First-principles data

At the r²SCAN level, the 57Fe Mössbauer spectrum of ScTi4Fe5 (P4/mmm) shows a site-averaged ⁵⁷Fe isomer shift δIS referenced to bcc iron of -0.26 mm/s.

According to r²SCAN, the 57Fe Mössbauer spectrum of Al2 Fe3 Si4 (Cmcm) has a site-averaged ⁵⁷Fe isomer shift δIS referenced to bcc iron of 0.09 mm/s.

At the r2SCAN+rVV10 level, the 57Fe Mössbauer spectrum of C11H8Fe2O7S2 (P-1) shows a site-averaged ⁵⁷Fe isomer shift δIS referenced to bcc iron of -0.20 mm/s.

At the r²SCAN level, the 57Fe Mössbauer spectrum of Al2 Fe2 Ir1 Rh1 Zr2 (P-4m2) shows a site-averaged ⁵⁷Fe isomer shift δIS referenced to bcc iron of 0.31 mm/s.

According to r²SCAN, the 57Fe Mössbauer spectrum of Cr3 Fe2 Li4 O16 Ti3 (P1) has a site-averaged ⁵⁷Fe isomer shift δIS referenced to bcc iron of 0.55 mm/s.

At the r2SCAN+rVV10 level, the 57Fe Mössbauer spectrum of Cl6 Fe2 H1 (P-1) shows a site-averaged ⁵⁷Fe isomer shift δIS referenced to bcc iron of 0.55 mm/s.

According to r²SCAN, the 57Fe Mössbauer spectrum of B2 Fe5 Nb1 Zr2 (P4/mbm) has a site-averaged ⁵⁷Fe isomer shift δIS referenced to bcc iron of -0.10 mm/s.

At the r²SCAN level, the 57Fe Mössbauer spectrum of Hf2Fe2CoRhAl2 (P-4m2) shows a site-averaged ⁵⁷Fe isomer shift δIS referenced to bcc iron of 0.19 mm/s.

According to r²SCAN, the 57Fe Mössbauer spectrum of Eu1 Fe2 O12 Se4 (P2/m) has a site-averaged ⁵⁷Fe isomer shift δIS referenced to bcc iron of 0.64 mm/s.

According to r²SCAN, the 57Fe Mössbauer spectrum of Al2 Co1 Fe2 Hf2 Ir1 (P-4m2) has a site-averaged ⁵⁷Fe isomer shift δIS referenced to bcc iron of 0.23 mm/s.